According to HSE06+rVV10 on r2SCAN+rVV10 geometries, single indium adatom on a suspended hexagonal SiO$_2$ bilayer without defects (remark: the same calculation in r2SCAN+rVV10 missed its lab check) has a maximum binding energy over all sites, relative to the free atom (positive = bound) of 0.21 eV and an energy at the penetration transition state, referenced to the free atom of 1.17 eV.

At the DFT-r2SCAN level, an O atom (bonded to 1 In, 1 Ga and 2 Zn; 2.85 Å from the defect) at interstitial H (charge +1; as a hydroxyl; nearest metals Zn at 2.6 Å, Ga at 2.7 Å, Zn at 2.8 Å, Zn at 2.8 Å and In at 2.9 Å) in amorphous In-Ga-Zn oxide (In:Ga:Zn = 5:1:6) (remark: such values missed their lab check; a learned potential made the glass) shows a ¹⁷O C_Q of 2.21 MHz and an asymmetry parameter of the nuclear quadrupole interaction of 0.70.

At the r2SCAN ΔSCF on r2SCAN+rVV10 geometries level, a C atom (bonded to 2 H, N and C; one of 4 alike) of intact adsorbed Zr(NEtMe)4 on bare CoSi2(111), ending in a Si-Co-Si trilayer (coverage 0.91 per nm²) (remark: not checked against measurements) shows a core-level C 1s binding-energy shift (relative to C bonded to 2 H, N and C in gaseous Zr(NEtMe)4, after adding the adsorbate-free surface's work function) of 0.19 eV, an initial-state part of the C 1s shift (relative to C bonded to 2 H, N and C in gaseous Zr(NEtMe)4, after adding the adsorbate-free surface's work function) of 2.13 eV and a final-state (screening) part of the C 1s shift (relative to C bonded to 2 H, N and C in gaseous Zr(NEtMe)4, after adding the adsorbate-free surface's work function) of -1.94 eV.

At the harmonic transition-state theory on optB88-vdW//rev-vdW-DF2 level, the reaction TiCl2* + H* → TiCl* + HCl* on Si/Ti-terminated C54-TiSi2(131) (axes a < b < c) (remark: the same calculation in rev-vdW-DF2 missed its lab check on barriers; freeing the products takes more than this barrier; the saddle is mainly another motion than the bond's breaking; a reactant or product has no intact minimum) shows a log10 of the site-normalized forward rate constant in s⁻¹ at unit coverages, 200 °C of -17.9, a log10 of the site-normalized forward rate constant in s⁻¹ at unit coverages, 300 °C of -12.3 and a log10 of the site-normalized forward rate constant in s⁻¹ at unit coverages, 400 °C of -8.3.

At the binary-encounter-Bethe (BEB) theory on Hartree-Fock orbitals with an ωB97M-V threshold level, gaseous Si(CH2Ph)Cl3 (name: (benzyl)trichlorosilane) (remark: not checked against measurements) shows a peak electron-impact TICS of 25.8 Å² and a peak position of the electron-impact ionization cross section of 74 eV.

According to r2SCAN+rVV10, the reaction O-SiMe2(NMe2)* + H2 → O-SiHMe2* + HNMe2 (co-reactant's ligand exchange; following O-H* + SiMe2(NMe2)2 → O-SiMe2(NMe2)* + HNMe2; the grafted Si is bonded to one O of the surface) on low-cristobalite SiO$_2$(101) with 4.9 single silanol groups per square nanometre (surface supercell of 1.63 nm²) has a net Bader charge of the reacting Si atom at the saddle point of 3.02 e and a net Bader charge of the reacting N atom at the saddle point of -1.39 e.

At the DFT-HSE06 level, Zr$_\text{i}$ in diamond cubic elemental silicon (space group Fd-3m, no. 227) (charge +1, spin 3/2, about Td symmetry, nucleus: Si with 4 Si at 2.35 to 2.36 Å, 5.96 Å from the atom with the most spin, mean of 12 alike) (remark: the isotropic part lacks core polarization) shows a ²⁹Si principal hyperfine coupling constant (smallest in magnitude) of -3.25 MHz, a ²⁹Si hyperfine parameter A$_2$ (principal values ordered by magnitude) of -3.28 MHz and a silicon-29 hyperfine interaction along the principal axis of strongest coupling of -3.99 MHz.

At the HISS level, H$_\text{i}$ in polar orthorhombic hafnium(IV) oxide (space group Pca2$_1$, no. 29) (μ$_{tot}$(q = +1) = 0 μB, μ$_{tot}$(q = 0) = 1 μB) (remark: one charge is never the lowest (negative U); from an extrapolated curve; such barriers missed their lab check, and real ones can be far lower) shows a classical thermal barrier for electron capture from the 1D configuration-coordinate model, starting charge state +1 of 0.10 eV and a Marcus activation energy for electron capture by the defect in charge state +1 of 0.12 eV.

According to r2SCAN+rVV10, the ligand transfer F* + CCl4 → Cl* + CFCl3, which hands Cl to a top Al atom (originally bonded to 3 O and 3 F) on fluorinated α-Al$_2$O$_3$(0001), θ(F) = 15.3 nm⁻² (cell area 1.37 nm²) (remark: a surface atom is also pulled from its site; the product has a lower form) has a d_Cl-Al (new bond, product) of 2.05 Å.

According to ωB97M-V//ωB97X-D3(BJ), gaseous Ru(Me-amd) (name: (N,N'-dimethylacetamidinato)ruthenium) (remark: not checked against measurements) has a vertical electron detachment energy of the anion of 0.43 eV.

At the DFT-r2SCAN level, the F_O defect in a-In-Ga-Zn-O with a cation ratio of In:Ga:Zn = 1:3:2 (charge -1, as a fluoride ion, with two electrons trapped near it, with F bonded to Ga at 1.84 Å, Zn at 2.05 Å) (remark: a learned potential made the glass; the ion has left its site, so it's more like an interstitial near a neutral vacancy) shows a wavenumber of the highest harmonic normal mode of the defect in a frozen host of 487 cm^-1 and a Bader charge q$_{Bader}$ of that F of -0.80 e.

At the PBE0-D3(BJ)//ωB97X-D3(BJ) level, gaseous NiBr (name: nickel monobromide) (remark: not checked against measurements; a ground state's spin is unsure) shows an adiabatic ionization energy of 8.83 eV.

According to r2SCAN+rVV10//rev-vdW-DF2, the reaction CH3C(C)CHC(CH3)CHO* + O* → CH3C(C)CC(CH3)CHO* + OH* on Ru(10-11) (remark: not checked against measurements) has a ΔE$_r$ (each adsorbed species calculated separately) of 0.25 eV.

At the r2SCAN+rVV10//rev-vdW-DF2 level, the reaction CHCHCHCCH* → CHCHCH* + CHC* on Hf/N-terminated HfN(100) (remark: not checked against measurements; the program warned about an electronic state) shows a ΔE$_r$ (each adsorbed species calculated separately) of 0.07 eV.

At the DFT-HSE06 level, H at an interstitial site in a-InGaZnO$_4$ (sample-averaged) (remark: a learned potential made the glass; the activation energy is too high, to judge by measurements) shows a long-range migration barrier from the lowest-energy site, charge state +1 of 1.39 eV.

At the scalar-relativistic MP2 level, an isolated pair of neutral He and Mg atoms (lowest electronic state found, relative to the separate atoms) (remark: not checked against measurements) shows a two-body interaction energy at 0.05 Å separation of 5043.8 eV, a two-body interaction energy at 0.07 Å separation of 3250.3 eV, a two-body interaction energy at 0.1 Å separation of 1967.7 eV, a two-body interaction energy at 0.125 Å separation of 1396.8 eV, a two-body interaction energy at 0.15 Å separation of 1032.7 eV and a two-body interaction energy at 0.2 Å separation of 613.0 eV.